Compound; System; Method; Remark; Result
otherwise clean Si(001)-2×1, with one P atom as the first atom's partner in its dimer; reaction Cl* + H* → HCl(g) (recombinative desorption) at neighbouring atoms of two dimers in one row (Si-Cl and Si-H), 2.36 nm² cell; HSE06-D3(BJ)//r²SCAN+rVV10; not checked against measurements; reaction energy ΔE_r to the isolated products 2.95 eV
AlMe3 adsorbed on α-cristobalite SiO2(101) with 4.9 OCH3 per nm²; coverage 0.61 per nm², intact; CCSD(T)-corrected RPA+rSE//r²SCAN+rVV10; "not checked against measurements; counts from the monomer, though the vapour can be largely dimers; at best metastable, as a reacted form is lower in r2SCAN+rVV10"; electronic adsorption energy ΔE_ads, exothermic negative -1.02 eV
wurtzite GaN (101̄0) slab model (space group P63mc, 6 cation layers, no substrate); at +2% biaxial strain, bare; r²SCAN+rVV10; "the same calculation in HSE06 missed its lab check; the k-mesh can miss a band edge"; ionization energy (IE) from the bulk VBM to the mean vacuum level of the two faces 5.94 eV
a-InGaZnO₄ (cooling rate 270 K/ps); "O atom (bonded to 2 Ga and 1 Zn; 3.72 Å from the defect) at an O vacancy (charge +2; the missing O was bonded to 1 Ga and 2 Zn; nearest metals Zn at 2.2 Å, Zn at 2.4 Å, Ga at 2.5 Å, Ga at 2.7 Å and Ga at 2.7 Å)"; HSE06 on r²SCAN geometries; "such values missed their lab check; a learned potential made the glass; includes a lasting rearrangement of the glass"; ¹⁷O QCC (C_Q) 4.61 MHz